DFT results

Calculations on a surface F atom (bonded to Si, and to Zr of the adsorbate; 0.5 Å below the adsorbate-free surface's top heavy atom) beside intact adsorbed Zr(NMe2)4 on SiO2(101) (α-cristobalite, 4.9 F nm⁻²) (surface coverage 0.61 nm⁻²) with HSE06 ΔSCF on r2SCAN+rVV10 geometries (remark: its lab check passed, but had no case like this; at best metastable, as a reacted form is lower) yield a binding energy E_b of the fluorine 1s level with respect to the vacuum level of the surface without adsorbates (calibrated to one measured line) of 691.51 eV. With r2SCAN+rVV10 on rev-vdW-DF2 geometries, we obtain for an ordered monolayer of the thiol C7H8S (R-SH → RS* + ½ H2, R = benzyl) on clean Rh(111) (remark: not checked against measurements; a small difference, which magnifies errors) a ΔE_rxn per additional molecule for a coverage change from 3.22 to 4.02 nm⁻² (exothermic if negative) of -2.3 eV and a ΔE_rxn per additional molecule for a coverage change from 4.02 to 4.60 nm⁻² (exothermic if negative) of -1.1 eV. With r²SCAN, we obtain for an O atom (bonded to 4 In; 3.36 Å from the defect) at interstitial H (charge -1; as H on metal; nearest metals In at 2.0 Å, In at 2.1 Å, In at 2.4 Å, In at 2.8 Å and In at 3.3 Å) in amorphous In2O3 (remark: not checked against measurements; a learned potential made the glass; usually not the lowest form at this charge; without the cell's charged background, about 0.2 eV higher per unit of positive charge; with the core hole its sign may differ) an O 1s XPS binding energy shift (initial-state approximation) referenced to the mean of all O sites in the defect-free film of 0.15 eV and an initial-state oxygen 1s core-electron binding energy minus that of the same atom without the defect of 0.00 eV. With r2SCAN+rVV10, we obtain for ferroelectric t-PbZr0.5Ti0.5O3(001) (P4mm) between (001)-oriented nickel plates with no voltage across them (16 cation planes thick, ending in (Zr,Ti)O2 below and PbO above, ordered alloy, fcc Ni strained to fit the film, single domain, polarized away from the top interface) (remark: not checked against measurements; an interface reacted; carriers spilled into the film in r2SCAN+rVV10, so barriers and fields reflect a pinned band edge, not the interface) an out-of-plane electric field E_z inside the film (negative if antiparallel to P) of -4.1 MV/cm.